We ran rev-vdW-DF2//r²SCAN+rVV10 on the reaction O-H* + HfCl4 → O-HfCl3* + HCl at a full inhibitor layer of (dimethylamino)trimethylsilane (bound by SiMe3(NMe2) + H* → SiC3H9* + C2H7N; 3.9 per nm²), less one molecule per cell, on amorphous Ta2O5 with 4.7 OH per nm² (1.27 nm² cell) (remark: not checked against measurements; one patch of a glass that a learned potential made; the slab has a lower form) and found that its energy of the transition state with respect to the separated reactants is 0.33 eV, its activation energy from the adsorbed state is 0.93 eV, its ΔETS = ETS(with inhibitor) − ETS(without inhibitor), best site on each surface is 1.47 eV, its E(adsorbed products) − E(separated reactants) is 0.27 eV and its energy of the separated products relative to the separated reactants is -0.18 eV.
We ran r²SCAN+rVV10 on the reaction [C6H6N]* + SiH2I2 → I* + [C6H6N]SiH2I* at a full inhibitor layer of aniline (bound by aniline → C6H6N* + ½ H2; 4.5 per nm²), less one molecule per cell, on pristine (100) surface of TiN (1.78 nm² periodic slab model) (remark: not checked against measurements) and found that its energy of the transition state with respect to the separated reactants is 0.48 eV and its activation energy from the adsorbed state is 1.25 eV.
When the reaction [C2H5S]* + Mo(CO)6 → [C2H5S]Mo(CO)5* + CO at a full inhibitor layer of ethanethiol (bound by EtSH → C2H5S* + ½ H2; 6.1 per nm²) on pristine W(110) (1.48 nm² periodic slab model) is calculated with optB88-vdW//r²SCAN+rVV10 (remark: not checked against measurements; from a constrained structure, not a true saddle), the energy of the transition state with respect to the separated reactants is 4.18 eV and the activation energy from the adsorbed state is 4.63 eV.
We ran r²SCAN on r²SCAN+rVV10 geometries on the reaction Si-C + NH3 → Si-NH2 + H-C of one molecule with one Si-C bond in hydrogenated amorphous silicon carbide (SiC:H) with 42% H (modelled as Si40C44H60) (at one 1.91 Å bond picked for a low transition state and for a low product, with the attacked Si bonded to 1 H and 3 C, and the leaving C to 1 H and 3 Si at angles of 101°, 103° and 131° to the bond) (remark: barely checked against measurements; the glass is a bond-switching model; probably about 0.2 eV too low, to judge by coupled cluster on molecules) and found that its TS energy (relative to the isolated molecule and bare glass) is 1.27 eV and its activation energy relative to the molecule's lowest-energy state next to the bond is 0.97 eV.
We ran optB88-vdW//r²SCAN+rVV10 on the reaction O-[C4H12NSi]* + Hf(MeCp)2Me(OMe) → O-Hf(MeCp)2(OMe)* + [C4H12NSi]Me (Hf(MeCp)2Me(OMe) = methoxo(methyl)bis(methylcyclopentadienyl)hafnium) at a full inhibitor layer of bis(dimethylamino)dimethylsilane (bound by SiMe2(NMe2)2 + H* → SiC4H12N* + C2H7N; 2.1 per nm²), less one molecule per cell, on amorphous SiO2 film surface with an areal OH density of 4.1/nm² (1.45 nm² periodic slab model) (remark: not checked against measurements; a higher saddle may lie on the way; from a constrained structure, not a true saddle; one patch of a glass that a learned potential made; the reference layer relaxed to a lower form; the slab has a lower form) and found that its energy of the transition state with respect to the separated reactants is 1.77 eV and its activation energy from the adsorbed state is 3.01 eV.
When the reaction O-[C4H12NSi]* + Ru(EtCp)2 → O-Ru(EtCp)* + [C4H12NSi]EtCp (Ru(EtCp)2 = bis(ethylcyclopentadienyl)ruthenium) at a full inhibitor layer of bis(dimethylamino)dimethylsilane (bound by SiMe2(NMe2)2 + H* → SiC4H12N* + C2H7N; 1.8 per nm²), less one molecule per cell, on amorphous Al2O3 film surface with an areal OH density of 7.2/nm² (1.11 nm² periodic slab model) is calculated with r²SCAN+rVV10 (remark: not checked against measurements; a higher saddle may lie on the way; from a constrained structure, not a true saddle; one patch of a glass that a learned potential made; the slab has a lower form), the energy of the transition state with respect to the separated reactants is 3.08 eV and the activation energy from the adsorbed state is 4.25 eV.
When the reaction PH3(g) → PH2* + H* (dissociative adsorption; PH2 goes to the Si atom and H to the C atom) at the two atoms of one dimer (bare Si and bare C) on clean Si(001)-(2×1) (2.36 nm² simulation cell) is calculated with HSE06-D3(BJ)//r²SCAN+rVV10 (remark: r2SCAN+rVV10 missed its lab check on barriers), the ETS − E(separated reactants) is -0.40 eV and the Ea,rev is 2.23 eV.
When the reaction Mo(CO)6 → MoC6O6(NH2)* (in which the surface's Si-N bond parts, with what it took from the surface in brackets) at a full inhibitor layer of acetylacetone (enol) (bound by Hacac + NH2* → C5H7O2* + NH3; 3.4 per nm²), less one molecule per cell, on amorphous Si3N4, surface groups: 4.3 NH2/nm² + 4.3 NH/nm² (1.16 nm² periodic slab model) is calculated with HSE06-D3(BJ)//r²SCAN+rVV10 (remark: not checked against measurements; an unconfirmed saddle; its edge-sharing tetrahedra may be unusually reactive; one patch of a glass that a learned potential made; the slab has a lower form), the energy of the transition state with respect to the separated reactants is 1.12 eV, the activation energy from the adsorbed state is 1.74 eV and the ΔETS = ETS(with inhibitor) − ETS(without inhibitor), best site on each surface is 0.24 eV.
We ran optB88-vdW//r²SCAN+rVV10 on the reaction HfCl4 → HfCl3* + Cl* at a full inhibitor layer of aniline (bound by aniline + OH* → C6H6N* + H2O; 4.2 per nm²) on amorphous HfO2 with 6.7 OH per nm² (1.19 nm² cell) (remark: not checked against measurements; an unconfirmed saddle; one patch of a glass that a learned potential made; other bonds change too) and found that its energy of the transition state with respect to the separated reactants is 1.25 eV, its activation energy from the adsorbed state is 1.89 eV and its ΔETS = ETS(with inhibitor) − ETS(without inhibitor), best site on each surface is 3.26 eV.
When the reaction MoCl5 → MoCl4* + Cl* at a full inhibitor layer of bis(dimethylamino)dimethylsilane (bound by SiMe2(NMe2)2 → SiC6H17N2* + ½ H2; 1.2 per nm²), less one molecule per cell, on pristine Pt(111) (1.67 nm² periodic slab model) is calculated with r²SCAN+rVV10 (remark: not checked against measurements), the energy of the transition state with respect to the separated reactants is -3.50 eV, the activation energy from the adsorbed state is 0.12 eV, the ΔETS = ETS(with inhibitor) − ETS(without inhibitor), best site on each surface is -0.40 eV and the E(adsorbed products) − E(separated reactants) is -3.66 eV.
We ran rev-vdW-DF2//r²SCAN+rVV10 on the reaction Ru(chd)(CO)3 → C9H7O3Ru* + H* (by C-H scission; Ru(chd)(CO)3 = tricarbonyl(1,3-cyclohexadiene)ruthenium) at a full inhibitor layer of pyridine (bound by pyridine → pyridine*; 2.5 per nm²) on pristine Ru(0001) (1.57 nm² periodic slab model) (remark: not checked against measurements; the inhibitors move aside, over an unknown barrier) and found that its energy of the transition state with respect to the separated reactants is 1.08 eV, its activation energy from the adsorbed state is 1.65 eV and its ΔETS = ETS(with inhibitor) − ETS(without inhibitor), best site on each surface is 3.48 eV.
When the reaction Si-O + NH3 → Si-NH2 + H-O of one molecule with one Si-O bond in PSG with a 1:8 P:Si atomic ratio (modeled as Si32P4O74) (one bond chosen as representative, 1.61 Å long, coordination 4 O at the attacked Si and 2 Si at the leaving O, angle at that O 156°) is calculated with r²SCAN+rVV10 (remark: barely checked against measurements; the glass is a bond-switching model; probably about 0.2 eV too low, to judge by coupled cluster on molecules; the attacked bond doesn't fully break; a higher saddle may lie on the way), the TS energy (relative to the isolated molecule and bare glass) is 2.07 eV and the activation energy relative to the molecule's lowest-energy state next to the bond is 2.27 eV.
When the reaction Si-O + HF → Si-F + H-O of one molecule with one Si-O bond in amorphous-phase Al2SiO5 (for cleavage of an individual 1.57 Å Si–O bond chosen for a low-lying transition state, target Si bearing 4 O, departing O shared by 1 Si and 1 Al, bridging angle 121°) is calculated with PBE0-D3(BJ) on r²SCAN+rVV10 geometries (remark: barely checked against measurements; a learned potential made the glass; other bonds change too; probably about 0.2 eV too low, to judge by coupled cluster on molecules; the search is unsure in glasses with a metal; the attacked bond doesn't fully break), the TS energy (relative to the isolated molecule and bare glass) is -0.08 eV and the activation energy relative to the molecule's lowest-energy state next to the bond is 0.12 eV.
When the reaction [C4H9S]* + MoOCl4 → Cl* + [C4H9S]MoOCl3* at a full inhibitor layer of butanethiol (bound by BuSH → C4H9S* + ½ H2; 5.9 per nm²) on pristine Mo(110) (1.54 nm² periodic slab model) is calculated with r²SCAN+rVV10 (remark: not checked against measurements; the top may be a constrained point on the way into the layer), the energy of the transition state with respect to the separated reactants is -0.02 eV.
We ran RPBE//r²SCAN+rVV10 on the reaction SiMe3(NMe2) → C5H14NSi* + H* (by C-H scission; SiMe3(NMe2) = (dimethylamino)trimethylsilane) on pristine C54-TiSi2(001) (1.57 nm² periodic slab model) (remark: r2SCAN+rVV10 missed its lab check on barriers; the slab has a lower form) and found that its energy of the transition state with respect to the separated reactants is 1.38 eV.
When the reaction O-H* + HfCl4 → O-HfCl3* + HCl at a full inhibitor layer of (dimethylamino)trimethylsilane (bound by SiMe3(NMe2) + H* → SiC3H9* + C2H7N; 3.4 per nm²) on amorphous InGaZnO4 film surface with an areal OH density of 6.9/nm² (1.16 nm² periodic slab model) is calculated with HSE06-D3(BJ)//r²SCAN+rVV10 (remark: not checked against measurements; from a constrained structure, not a true saddle; one patch of a glass that a learned potential made; the slab has a lower form; the true top may be higher), the energy of the transition state with respect to the separated reactants is 1.19 eV, the activation energy from the adsorbed state is 1.67 eV and the ΔETS = ETS(with inhibitor) − ETS(without inhibitor), best site on each surface is 3.09 eV.